Co1 Zr4 (Ibam) by PET-OMat-S (machine-learned potential) => mean atomic volume 21 Å^3/atom
calcium indate (Cmcm), nitrogen substituting for oxygen (N_O) (next to 2 Ca and 3 In), site fraction 1/16 by DFT (r2SCAN) => ΔE_sub 5.1 eV
LaZn3Al (I4mm), (100) surface, 8.6 Å film by DFT-PBEsol => mean density of states in a window of roughly ±0.2 eV centred on EF 0.605 states/eV per atom
In1 La2 Zn2 (P4/mbm), (1 0 0) surface plane, thickness t = 7.2 Å by AM05 => mean density of states in a window of roughly ±0.2 eV centred on EF 0.990 states/eV per atom
Ag1 In5 (P4/mmm), (1 1 0) surface plane, thickness t = 9.2 Å by rMS-RPBEl (remark: doubtful: it includes the strain energy of another functional's geometry) => surface energy σ 0.4 J/m^2
Ag1 Ge1 Si2 Sr2 (Fmmm), carbon substituting for silicon (C_Si), site fraction 1/8 by hybrid DFT (HSE06) => mean density of states in a window of roughly ±0.4 eV centred on EF 0.144 states/eV per atom
Al1 Co1 Hf1 (P31m), neutral hafnium-on-cobalt antisite defect (Hf_Co) (9-fold site), simulation box of 27 atoms by hybrid DFT (HSE06) => mean density of states in a window of roughly ±0.4 eV centred on EF 0.446 states/eV per atom
K2BaTa3O9 (P-3m1), neutral K vacancy, 30-atom cell by DFT-PBEsol => mean density of states in a window of roughly ±0.4 eV centred on EF 0.122 states/eV per atom
Ca1 In1 La1 Sn1 (F-43m), neutral tin-on-calcium antisite defect (Sn_Ca), simulation box of 32 atoms by DFT (LDA) => mean density of states in a window of roughly ±0.4 eV centred on EF 0.654 states/eV per atom
La8P3NS3 (R-3m), Te substituting for S, 1 in 6 by DFT (r2SCAN) => lattice parameter a 8.466 angstrom, c-axis length 20.45 angstrom, mean dopant-site bond length (CN = 6) 3.139 angstrom, volume change per atom 2.406 %
Ba3 Cu2 O5 (Immm), (0 1 0) surface plane, thickness t = 8.1 Å by WC => theoretical bandgap energy 0.0 eV
Rh1 Ru3 (Imm2), (1 0 0) surface plane, thickness t = 8.1 Å by SOGGA (remark: doubtful: it includes the strain energy of another functional's geometry) => surface energy σ 3.9 J/m^2